crystal & symmetry & functional & remark & result \\
\hline
orthorhombic TiCuRbTe$_3$ & C222$_1$ & r2SCAN, of the electrons alone, at long wavelengths & - & refractive index 2.584; birefringence 0.537 \\
rhombohedral WBeN$_2$ & R3m & r²SCAN & - & net magnetic moment 0.00 μB per atom \\
K4TiSe4 & Pnma & HSE06 & - & calculated band gap 3.17 eV \\
LiB3 & I-4m2 & r2SCAN with independent particles and r2SCAN's gap, where absorption reaches 1 per μm & by direct transitions alone, 0.15 eV above the indirect gap & photon energy at which absorption reaches 1 per μm 0.99 eV \\